Task: estimate the WC result for Ta2W (I4/mmm, No. 139).
Answer: near-Fermi-level density of states (DOS, window half-width ≈ 0.2 eV) 0.933 states/eV per atom and Fermi-surface average of v_F 5.301 10⁵ m/s

Task: estimate the r2SCAN+D3(BJ)+SOC result for HfIrGe(100) surface (Pnma, No. 62) (d_slab = 9.7 Å).
Answer: near-Fermi-level density of states (DOS, window half-width ≈ 0.2 eV) 0.349 states/eV per atom

Q: What does DFT-PBEsol give for a slab model of the (001) surface of Sc3Se (t ≈ 8 Å, outermost Sc atoms replaced with Er)?
A: The near-Fermi-level density of states (DOS, window half-width ≈ 0.2 eV) is 2.483 states/eV per atom, the electron spin polarization in an energy window around E_F is -72.95 % and the maximum local spin moment is 2.307 μ_B.

Q: What does DFT-r2SCAN give for GaAlNAs (Pmn21, No. 31)?
A: The near-Fermi-level density of states (DOS, window half-width ≈ 0.2 eV) is 0.069 states/eV per atom.

Q: What does BEEF-vdW give for TiV2(110) surface (I4/mmm, No. 139) (d_slab = 4.3 Å)?
A: The near-Fermi-level density of states (DOS, window half-width ≈ 0.2 eV) is 1.822 states/eV per atom.

Task: estimate the HISS result for a slab model of the (110) surface of TiCoNiCu (t ≈ 8 Å, outermost Cu atoms replaced with Al).
Answer: near-Fermi-level density of states (DOS, window half-width ≈ 0.2 eV) 0.214 states/eV per atom

Q: What does DFT-r2SCAN give for CoSn4(101) surface (P4/nbm, No. 125) (d_slab = 8.3 Å)?
A: The near-Fermi-level density of states (DOS, window half-width ≈ 0.2 eV) is 0.535 states/eV per atom.

Task: estimate the DFT-PBEsol result for Y8InSe4(101) surface (I4/m, No. 87) (d_slab = 7.5 Å).
Answer: near-Fermi-level density of states (DOS, window half-width ≈ 0.2 eV) 0.807 states/eV per atom

Task: estimate the WC result for Ta4Mo3(100) surface (C2/m, No. 12) (d_slab = 10.1 Å).
Answer: near-Fermi-level density of states (DOS, window half-width ≈ 0.2 eV) 0.849 states/eV per atom

Q: What does WC give for a slab model of the (010) surface of PtPd4Bi (thickness ≈ 8 Å, indices referred to the ordered cell, Au substituted for the outermost Pd)?
A: The near-Fermi-level density of states (DOS, window half-width ≈ 0.2 eV) is 0.589 states/eV per atom.

Task: estimate the DFT-PBEsol result for Pd2AuBi(110) surface (Fm-3m, No. 225) (d_slab = 7.0 Å).
Answer: near-Fermi-level density of states (DOS, window half-width ≈ 0.2 eV) 0.403 states/eV per atom

Task: estimate the DFT-r2SCAN result for Ca3Co4Ga2 (C2/m, No. 12).
Answer: near-Fermi-level density of states (DOS, window half-width ≈ 0.2 eV) 0.397 states/eV per atom, electron spin polarization in an energy window around E_F 11.57 % and maximum local spin moment 1.411 μ_B

Task: estimate the DFT-r2SCAN result for CoMoP2(10-10) surface (P63/mmc, No. 194) (d_slab = 14.2 Å).
Answer: near-Fermi-level density of states (DOS, window half-width ≈ 0.2 eV) 0.526 states/eV per atom

Q: What does optPBE-vdW give for BaPd2Ga(100) surface (Pmmn, No. 59) (d_slab = 8.7 Å)?
A: The near-Fermi-level density of states (DOS, window half-width ≈ 0.2 eV) is 0.432 states/eV per atom.

Task: estimate the DFT-HSE06 result for Sc6Ir5Pt(010) surface (Cmmm, No. 65) (d_slab = 19.9 Å).
Answer: near-Fermi-level density of states (DOS, window half-width ≈ 0.2 eV) 0.439 states/eV per atom

Q: What does DFT-HSE06 give for Mn3Co (P63/mmc)?
A: The near-Fermi-level density of states (DOS, window half-width ≈ 0.2 eV) is 0.800 states/eV per atom.

Q: What does SOGGA give for TaSiC2 (Cm, No. 8)?
A: The near-Fermi-level density of states (DOS, window half-width ≈ 0.2 eV) is 0.323 states/eV per atom.

Task: estimate the DFT-HSE06 result for Ti3V (Cmcm, No. 63).
Answer: near-Fermi-level density of states (DOS, window half-width ≈ 0.2 eV) 0.685 states/eV per atom

Q: What does r2SCAN+rVV10 give for Hf4SbAs2P(11-20) surface (P-6m2, No. 187) (d_slab = 9.4 Å)?
A: The near-Fermi-level density of states (DOS, window half-width ≈ 0.2 eV) is 0.514 states/eV per atom.

Task: estimate the DFT-r2SCAN result for BaYPt2P2(11-20) surface (P-3m1, No. 164) (d_slab = 6.2 Å).
Answer: near-Fermi-level density of states (DOS, window half-width ≈ 0.2 eV) 0.767 states/eV per atom

Q: What does DFT-PBEsol give for the (100) surface of ScZr2Zn5 (I4/mmm) (8.9 Å film)?
A: The near-Fermi-level density of states (DOS, window half-width ≈ 0.2 eV) is 0.770 states/eV per atom.

Q: What does optB88-vdW give for Si3CSn2(010) surface (Cm, No. 8) (d_slab = 7.7 Å)?
A: The near-Fermi-level density of states (DOS, window half-width ≈ 0.2 eV) is 0.462 states/eV per atom.

Q: What does DFT-PBEsol give for Mn2Ga2Si(0001) surface (P-3m1, No. 164) (d_slab = 10.0 Å)?
A: The near-Fermi-level density of states (DOS, window half-width ≈ 0.2 eV) is 0.567 states/eV per atom, the electron spin polarization in an energy window around E_F is 7.32 % and the maximum local spin moment is 2.789 μ_B.

Task: estimate the r2SCAN+SOC result for the (001) surface of Nb6Mo5Ge (Immm) (13.5 Å film).
Answer: near-Fermi-level density of states (DOS, window half-width ≈ 0.2 eV) 0.756 states/eV per atom

Task: estimate the optB86b-vdW result for Mg5Rh4Ga2(001) surface (P-1, No. 2) (d_slab = 22.4 Å).
Answer: near-Fermi-level density of states (DOS, window half-width ≈ 0.2 eV) 0.326 states/eV per atom

Task: estimate the DFT-r2SCAN result for a slab model of the (10-10) surface of Hf3RhPd2Al3 (thickness ≈ 12 Å, indices referred to the ordered cell).
Answer: near-Fermi-level density of states (DOS, window half-width ≈ 0.2 eV) 0.672 states/eV per atom

Task: estimate the DFT (LDA) result for a 2D slab of ZrTe2 (zirconium ditelluride) (R-3m, No. 166) (thickness of 2 layers).
Answer: near-Fermi-level density of states (DOS, window half-width ≈ 0.2 eV) 0.297 states/eV per atom

Task: estimate the DFT-PBEsol result for MoPt5Cu4 (P4/mmm, No. 123).
Answer: near-Fermi-level density of states (DOS, window half-width ≈ 0.2 eV) 0.781 states/eV per atom, G_Hill 91.15 GPa, Hill-averaged Young's modulus 242.3 GPa, second-order elastic constant C11 392.3 GPa, second-order elastic constant C12 141.0 GPa and second-order elastic constant C13 199.9 GPa

Task: estimate the DFT-PBEsol result for the (11-20) surface of La4In3 (R-3) (14.6 Å film).
Answer: near-Fermi-level density of states (DOS, window half-width ≈ 0.2 eV) 0.948 states/eV per atom

Q: What does DFT-HSE06 give for NbNiSn(110) surface (F-43m, No. 216) (d_slab = 10.5 Å)?
A: The near-Fermi-level density of states (DOS, window half-width ≈ 0.2 eV) is 0.294 states/eV per atom.

Task: estimate the DFT-PBEsol result for a slab model of the (10-10) surface of VAl5 (~13 Å slab cut parallel to {11-20} of the hexagonal parent structure, with Tl occupying the outermost Al sites).
Answer: near-Fermi-level density of states (DOS, window half-width ≈ 0.2 eV) 0.587 states/eV per atom, electron spin polarization in an energy window around E_F 4.57 % and maximum local spin moment 2.240 μ_B

Task: estimate the DFT-HSE06 result for a (100) film of Pd4Au4Bi (about 9 Å thick (on the ordered crystal's own axes), with Cd for the outermost Au).
Answer: near-Fermi-level density of states (DOS, window half-width ≈ 0.2 eV) 0.396 states/eV per atom